Simulation summary

Formula, Method, Remark, Result
non-crystalline La27Al8.1Hf3.9Y3.9O38.8N18.3, DFT (r2SCAN), a learned potential made the glass, static relative permittivity 23.707
non-crystalline Si25.1P7.1O67.8, r2SCAN with HSE06's shift, a learned potential made the glass, calculated optical band gap (Tauc) 7.889 eV; n (λ = 633 nm) 1.479